Simulation summary

Pb4Ge3Sn (#35) (under biaxial strain of +1% in the (100) plane) was studied in optPBE-vdW, where its electronic density of states near the Fermi level (within about 0.2 eV) equals 0.294 states/eV per atom.

Zr2TiBi (#63) was studied in SOGGA11 (remark: doubtful: it relaxed to a cell whose proportions differ from the given one's by over 8%), where its electronic density of states near the Fermi level (within about 0.2 eV) equals 1.183 states/eV per atom.